Simulation summary

chalcopyrite CdSnAs2, O_As defect, dopant: O, 25% by PBEsol => theoretical gap between filled and empty levels 0.000 eV
HfZr2Se6 [P-31m], Sn_Zr defect, site fraction 1/6 by LDA => theoretical gap between filled and empty levels 0.000 eV
CaSb [P6_3/mmc], neutral Va_Sb defect, 32 atoms per supercell by HSE06 => theoretical gap between filled and empty levels 0.000 eV
Ba3PtAs4 [Immm] by r²SCAN+D3(BJ) => theoretical gap between filled and empty levels 0.000 eV
CsK2InCl6 [R3], Se substituting for Cl (site 1 of 2), 1 in 18 by DSH => theoretical gap between filled and empty levels 4.265 eV, net spin moment of the cell 1 μB, largest spin moment on one atom 0.670 μB
ordered Cd0.25Hg0.75Se [I-42m], Ga_Cd defect, site fraction 1/4 by HSE06 => theoretical gap between filled and empty levels 0.000 eV
In2Ga3AlSb6 [P-4m2], Ge_Sb defect (site 1 of 3), site fraction 1/12 by BEEF-vdW => theoretical gap between filled and empty levels 0.000 eV
ordered GaP0.75As0.25 [Pm], neutral Va_P defect (site 2 of 6), 32 atoms per supercell by HSE06 => theoretical gap between filled and empty levels 0.000 eV
In2SeS [P63mc], neutral In vacancy (site 2 of 4), 48-atom cell by LDA => theoretical gap between filled and empty levels 0.000 eV
Cs2Li2TiO4 [P-1], neutral Va_O defect (site 3 of 4), 36 atoms per supercell by DD-r²SCANH => theoretical gap between filled and empty levels 3.413 eV
Cs3CdCl5 [I4/mcm], In_Cd defect, site fraction 1/4 by RS-DDH => theoretical gap between filled and empty levels 2.749 eV, net spin moment of the cell 1 μB, largest spin moment on one atom 0.315 μB
In5AlN5As [P3m1] by LDA => theoretical gap between filled and empty levels 0.000 eV
IrIn2BiO8 [Cmmm], neutral Va_O defect (next to 1 Bi, 1 In and 1 Ir), 24 atoms per supercell by HSE06 (remark: not the ground state) => theoretical gap between filled and empty levels 1.129 eV, net spin moment of the cell 4 μB, largest spin moment on one atom 1.000 μB
stannite Cu2HgSnSe4 [I-42m], Ru substituting for Sn, 1 in 5 by r²SCAN+rVV10 => theoretical gap between filled and empty levels 0.073 eV
Ta2Nb6AsP7 [Amm2], neutral Nb vacancy (site 4 of 4), 32-atom cell by N12 => theoretical gap between filled and empty levels 0.000 eV
Ga6Al2NP7 [Cm], neutral Al interstitial, 48-atom cell by r²SCAN => theoretical gap between filled and empty levels 0.000 eV
ordered Rb0.5K0.5SbS2 [C2], Ge_Sb defect (site 2 of 2), site fraction 1/8 by PBEsol => theoretical gap between filled and empty levels 0.386 eV
Ca2AlTaO6 [P21/c], N substituting for O (site 1 of 3), 1 in 24 by RS-DDH => theoretical gap between filled and empty levels 3.049 eV, net spin moment of the cell 1 μB, largest spin moment on one atom 0.652 μB
SnGe4SiN8 [I-4], neutral Ge vacancy, 28-atom cell by r²SCAN => theoretical gap between filled and empty levels 0.523 eV
TlCdSbCl6 [P312], neutral H_i defect, 27 atoms per supercell by DSH => theoretical gap between filled and empty levels 3.077 eV, net spin moment of the cell 1 μB, largest spin moment on one atom 0.627 μB
Ga7AlP4As4 [P3m1], Ge substituting for As (site 4 of 4), 25% Ge by r²SCAN+rVV10 => theoretical gap between filled and empty levels 0.000 eV
Cd5HgS6 [P2], Bi_S defect (next to 4 Cd), site fraction 1/12 by DD-RSH-CAM => theoretical gap between filled and empty levels 0.000 eV
ordered Sc0.25In0.25Al0.5N [P3m1], neutral Va_In defect, 32 atoms per supercell by HSEsol => theoretical gap between filled and empty levels 0.724 eV, net spin moment of the cell 3 μB, largest spin moment on one atom 0.545 μB
Nb2Se, Sb substituting for Nb (13-fold site) in a sheet, 1 in 16 by HSE06 => theoretical gap between filled and empty levels 0.000 eV